DFT results

r2SCAN meta-GGA gives an O atom (bonded to 1 In, 1 Ga and 1 Zn; 2.64 Å from the defect) at an O vacancy holding one H (charge -1; as H on metal; the missing O was bonded to 2 In, 1 Ga and 1 Zn; nearest metals Zn at 1.8 Å, Ga at 1.9 Å, In at 2.0 Å, In at 2.6 Å and In at 3.8 Å) in amorphous InGaZnO4 of low density (5.24 g/cm³) (remark: not checked against measurements; a learned potential made the glass; it may ionize in a larger cell; metals trap two of the electrons, and in HSE06 such forms are almost never as stable as charge +1; without the cell's charged background, about 0.2 eV higher per unit of positive charge; with the core hole its sign may differ) an initial-state O 1s binding energy relative to the average for oxygen in the defect-free film of -0.21 eV and a defect-induced initial-state shift in the O 1s binding energy of the same atom of -0.34 eV.